Calculated properties

Calculations on the Mg$_{\mathrm{In}}$–Ti$_{\mathrm{In}}$ pair in bixbyite indium oxide (charge +1, spin 1/2, on the In site with 6 O at a mean 2.18 Å and the In site with 6 O at a mean 2.19 Å, about C1 symmetry) with r2SCAN on HSE06 geometries (remark: a lower, rearranged state exists) yield a total indium spin population of -0.01 electrons, a total magnesium spin population of 0.00 electrons, a total oxygen spin population of 1.06 electrons and a total titanium spin population of -0.05 electrons.